Computed values

## P63mc BeO(10-10) on Fm-3m LiI(110), fit 4
r2SCAN+rVV10 with HSE06 band edges results
valence band offset ΔEv (positive if lower in LiI): -2.85 eV
conduction band offset ΔEc (positive if lower in LiI): 1.78 eV